Calculated properties

Formula & Case & Functional & Remark & Result \\
\hline
(101) surface of α-cristobalite SiO2 with 4.9 Q³ silanols per nm² & reaction O-La(C5H5)2* + H2O → O-La(C5H5)(OH)* + CpH (co-reactant's ligand exchange; following O-H* + LaCp3 → O-La(C5H5)2* + CpH; the grafted La is bonded to two O and two OH of the surface), simulation cell of area 1.63 nm² & transition-state theory on r2SCAN+rVV10 & this method missed its lab check on barriers; a lower path may exist & log10 of the number of barrier crossings per second per free site from the gas at 1 Torr and 100 °C 1.0; log10 of the number of barrier crossings per second per free site from the gas at 1 Torr and 200 °C 1.4; log10 of the number of barrier crossings per second per free site from the gas at 1 Torr and 300 °C 1.7; log10 of the number of barrier crossings per second per free site from the gas at 1 Torr and 400 °C 2.0; log10(kf/s⁻¹) at 100 °C starting from the adsorbed pre-reaction complex 1.5; log10(kf/s⁻¹) at 200 °C starting from the adsorbed pre-reaction complex 4.1 \\
Si(110) with a monolayer of H (one on each outermost Si atom) & etch step I2(g) → I (on the site's neighbour I) + I (on the site's neighbour Si), with the surface's Si-Si (the named bond) parted (the first reaction of I2 near the Si-Si chain bond of (*Si)(*SiH)SiI2; once the site has reacted with 1 HI), in-plane cell area of 1.25 nm² & transition-state theory on r2SCAN+rVV10 & this method missed its lab check on barriers; a barrierless path may exist; a lower path may exist; another bond may react more easily & decadic logarithm of the barrier-crossing frequency per vacant site in s⁻¹ from the gas at 1 Torr and 25 °C -8.4; decadic logarithm of the barrier-crossing frequency per vacant site in s⁻¹ from the gas at 1 Torr and 250 °C -3.8; decadic logarithm of the barrier-crossing frequency per vacant site in s⁻¹ from the gas at 1 Torr and 600 °C -1.2; log₁₀[k(25 °C)/s⁻¹] for reaction from the adsorbed complex -7.6; log₁₀[k(250 °C)/s⁻¹] for reaction from the adsorbed complex 1.2; log₁₀[k(600 °C)/s⁻¹] for reaction from the adsorbed complex 5.9 \\
(100) germanium with a 2×1 dimer reconstruction and every dimer atom singly F-terminated & etch step F2(g) → F (on a further Ge and a further Ge) + F (on the site's neighbour Ge), with the surface's Ge-Ge parted (the first reaction of F2 near the Ge-Ge back bond of (*Ge)2(*GeF)GeF), in-plane cell area of 1.28 nm² & transition-state theory on HSE06-D3(BJ)//r2SCAN+rVV10 & r2SCAN+rVV10 missed its lab check on barriers; another bond may react more easily & decadic logarithm of the barrier-crossing frequency per vacant site in s⁻¹ from the gas at 1 Torr and 25 °C 1.4; decadic logarithm of the barrier-crossing frequency per vacant site in s⁻¹ from the gas at 1 Torr and 250 °C 2.2; decadic logarithm of the barrier-crossing frequency per vacant site in s⁻¹ from the gas at 1 Torr and 600 °C 2.7 \\
β-Si3N4(0001) with F and NH coverages of 6.0 and 6.0 nm⁻², respectively & ligand transfer F* + SiCl3(CH3) → Cl* + SiFCl2(CH3), which hands Cl to a top Si atom (originally bonded to 3 N and 1 F), cell area 1.50 nm² & transition-state theory on HSE06-D3(BJ)//r2SCAN+rVV10 & r2SCAN+rVV10 missed its lab check on barriers & common logarithm of the reaction frequency per free site in s⁻¹ at 150 °C, gas supplied at 1 Torr -22.6; common logarithm of the reaction frequency per free site in s⁻¹ at 250 °C, gas supplied at 1 Torr -18.2; common logarithm of the reaction frequency per free site in s⁻¹ at 350 °C, gas supplied at 1 Torr -15.2; log10 of the rate coefficient in s⁻¹ for crossing the activation barrier from the adsorbed state, 150 °C -16.3; log10 of the rate coefficient in s⁻¹ for crossing the activation barrier from the adsorbed state, 250 °C -11.0; log10 of the rate coefficient in s⁻¹ for crossing the activation barrier from the adsorbed state, 350 °C -7.4 \\
hydroxylated monoclinic HfO2(-111) surface with terminal and bridging OH densities of 2.3 and 2.3 nm⁻², respectively & reaction O-Co(C5H5)* + H2O → O-Co(OH)* + CpH (co-reactant's ligand exchange; following O-H* + CoCp2 → O-Co(C5H5)* + CpH; the grafted Co is bonded to two O of the surface), surface supercell of 1.31 nm² & transition-state theory on ωB97M-V//r2SCAN+rVV10 & r2SCAN+rVV10 missed its lab check on barriers; a spin crossing wasn't calculated; the barrier may be largely the molecule's release from another site; the products lie above the transition state & log10 of the number of barrier crossings per second per free site from the gas at 1 Torr, 400 °C 1.3; lg(k/s⁻¹), adsorbed state → TS, at 100 °C -5.8; lg(k/s⁻¹), adsorbed state → TS, at 200 °C -1.9; lg(k/s⁻¹), adsorbed state → TS, at 300 °C 0.7; lg(k/s⁻¹), adsorbed state → TS, at 400 °C 2.5 \\
Cl/Si0.5Ge0.5(100)-(2×1) at a coverage of one Cl on each dimer atom & etch step Cl2(g) → Cl (held as an anion, near the surface but with no covalent bond to it) + Cl (on a further Ge and a further Si), with the surface's Ge-Si parted (the first reaction of Cl2 near the Si-Ge back bond of (*Ge)2(*GeCl)SiCl), near the site: one Ge that starts bonded to Si at 2.38, Ge at 2.44, Ge at 2.44 and Ge at 2.45 Å, 1.22 nm² cell & transition-state theory on RPBE//r2SCAN+rVV10 & r2SCAN+rVV10 missed its lab check on barriers; another bond may react more easily; one random arrangement of the alloy & decadic logarithm of the barrier-crossing frequency per vacant site in s⁻¹ from the gas at 1 Torr and 25 °C -17.6; decadic logarithm of the barrier-crossing frequency per vacant site in s⁻¹ from the gas at 1 Torr and 250 °C -9.0; decadic logarithm of the barrier-crossing frequency per vacant site in s⁻¹ from the gas at 1 Torr and 600 °C -4.3 \\